Calculated properties

compound & method & drive-in distance [nm] & resistance per square [Ω/sq] & dopant roll-off at the junction [nm/decade] & electrically active impurity concentration at the surface [10¹⁹ cm⁻³] \\
\hline
40 nm Si with [As] = 6×10²⁰ cm⁻³ on a background of [B] = 1×10¹⁸ cm⁻³ (anneal: 1250 °C, 0.0015 s) & VASP (r2SCAN) with the Fermi model & 2.87 & 160 & 0.489 & 19.2 \\